Computed values

crystal & system & functional & remark & Bader charge of the N atom (in the ninth atomic layer) [e] \\
\hline
adsorbate-free diamond(001)-2×1 & neutral N atom on C's site, cell cross-section 1.01 nm² parallel to the surface & r²SCAN+rVV10 & a carrier lies partly on the slab's underside; includes a rearrangement of the surface; its electronic state is in doubt; the reference's carrier lies at the surface, so it depends on that one's depth & -0.90 \\